crystal, symmetry, system, theory, result
LiInPb₂O₆, R3, "neutral In-on-Pb antisite (site 2 of 2), calculated in a cell of 30 atoms", AM05, calculated widest DOS gap near the Fermi level EF 0.626 eV; calculated energy of the lowest unoccupied state relative to the highest occupied state 0.000 eV
K₈Na₃Tl₁₃, R3̄m, "Sr-on-K substitution (12-fold site), substituted fraction x = 1/8", PBEsol, mean density of states in a window of roughly ±0.4 eV centred on EF 0.310 states/eV per atom
Hf4NbCN4, Cm, -, r2SCAN+rVV10, mean density of states in a window of roughly ±0.4 eV centred on EF 0.313 states/eV per atom
Mg₂SeI₂, -, "Te-on-Se substitution in a sheet, substituted fraction x = 1/7", r2SCAN+rVV10, conduction band minimum below the vacuum level 3.32 eV